Task: estimate the CHGNet 0.3.0 (machine-learned potential) result for Ca$_2$WReO$_6$ in Fm-3m, cubic.
Answer: lowest optical phonon at the zone centre (negative if imaginary) -224.8 cm⁻¹

Q: What does PBE+D3(BJ) give for AlBP$_2$ in Amm2, orthorhombic?
A: The density is 2.215 g/cm³, the mean distance to the nearest neighbour is 1.988 Å, the lattice constant a is 6.794 Å, the lattice constant b is 3.476 Å, the lattice constant c is 19.00 Å and the mean distance from the P site to its first shell of neighbours is 1.981 Å.